Compound & Symmetry & Functional & Enthalpy of mixing ΔH_mix with respect to pure Fm-3m palladium and Fm-3m gold [meV atom⁻¹] \\
\hline
L10 PdAu & P4/mmm & rev-vdW-DF2 & -79.43 \\